Calculated properties

Task: estimate the GGA-PBE result for an atomically thin sheet of tin(IV) sulfide.
Answer: ionisation energy 6.82 eV

Task: estimate the DFT-LDA result for a rhombohedral Ga2Al2SbAs3(11-20) slab (R3m) (slab thickness = 8.3 Å).
Answer: ionisation energy 5.10 eV

Task: estimate the DFT-LDA result for a trigonal Al2PAs(11-20) slab (P3m1) (slab thickness = 9.9 Å).
Answer: ionisation energy 5.68 eV

Task: estimate the PW91 result for the (11-20) surface of ZnSiN2 (P3m1) (7.6 Å film).
Answer: ionisation energy 5.17 eV